DFT results

crystal; space group; system; functional; remark; result
GeK4Se2SnTe2; Pm, monoclinic; -; GGA-PBEsol; -; "hole effective mass (harmonic mean over directions) 0.378 m_e; Hill-averaged shear modulus GH 7.20 GPa; VRH-averaged elastic modulus E 18.72 GPa; maximum phonon frequency at Γ (simulation cell) 246.8 cm⁻¹; E_mix (ref. K2SnSeTe and K2GeSeTe, both P21/m) -1.953 meV atom⁻¹; Hill-averaged Poisson ratio 0.301"
Ag3Rh4Ti; P4/mmm, tetragonal; -; GGA-PBEsol; -; formation energy -0.01 eV atom⁻¹
Cd3ZnS2Te2; R3m; -; HSE; -; volume per atom 28.6 A^3/atom
GeSi7; Amm2, orthorhombic; -; rSCAN; -; calculated band gap 0.70 eV
AlScY2; P4/mmm, tetragonal; -; r²SCAN; -; "near-Fermi-level density of states (DOS, window half-width ≈ 0.2 eV) 1.123 states/eV per atom; mean carrier speed at the Fermi energy 2.425 10⁵ m/s; orientationally averaged unscreened plasma frequency 3.013 eV; in-plane Drude plasma frequency 3.065 eV; Drude ħω_p (c-axis component) 2.906 eV; direction-averaged ρλ 16.67 10⁻¹⁶ Ω m²"
CdInGaSe2Te2; C2; at 3 GPa; HSE; -; calculated direct band gap 1.886 eV
MgPtTe; F-43m; -; GGA-PBEsol; -; "near-Fermi-level density of states (DOS, window half-width ≈ 0.2 eV) 0.168 states/eV per atom; mean carrier speed at the Fermi energy 6.435 10⁵ m/s; Hill-averaged shear modulus GH 30.45 GPa; VRH-averaged elastic modulus E 82.86 GPa; C11 136.1 GPa; C12 80.35 GPa"
BaCuAlSi2; I-4m2; +0.8% uniaxial strain along [001]; SevenNet-l3i5 (machine-learned potential); without LO-TO splitting; highest optical phonon frequency at Γ 302 cm⁻¹